First-principles data

compound	symmetry	case	method	result
ZnGeSi2P4	No. 82	-	GGA-PBEsol	density of states N(E) averaged over approximately EF ± 0.2 eV 0.252 states/eV per atom
ordered W0.375Mo0.625	No. 5	+2.4% biaxial strain in (001), no Poisson relaxation	r²SCAN	density of states N(E) averaged over approximately EF ± 0.2 eV 0.523 states/eV per atom; mean in-plane stress σ∥ (positive = tensile) 14.12 GPa
ε-Cu3Sn	Pmmn	+1.2% biaxial strain in the (001) plane	GGA-PBEsol	density of states N(E) averaged over approximately EF ± 0.2 eV 0.263 states/eV per atom; mean in-plane stress σ∥ (positive = tensile) 1.792 GPa
Hf3C2	No. 194	-	GGA-PBEsol	density of states N(E) averaged over approximately EF ± 0.2 eV 0.264 states/eV per atom